{"formula": "amorphous InGaZnO4 of low density (5.24 g/cm³)", "case": "Ga atom (bonded to 4 O; 2.75 Å from the defect) at an O vacancy (charge 0; the missing O was bonded to 2 Ga and 1 Zn; nearest metals Zn at 1.4 Å, Ga at 1.7 Å, Ga at 2.8 Å, Ga at 3.6 Å and In at 3.7 Å)", "xc": "r2SCAN", "remark": "such values missed their lab check; a learned potential made the glass", "gallium-71 quadrupolar coupling C_Q [MHz]": 17.0, "electric-field-gradient (EFG) asymmetry η": 0.50}